Calculated properties

* ScWN3 in R3c, (11-26) surface: DFT-r2SCAN E_surf 1.66 J/m²
* Sr2(O2)F2 in C2/m: derived from HSE06, and from the study of doping limits (r2SCAN, against HSE06's band edges) Fermi energy range ΔEF between the two doping limits 1.87 eV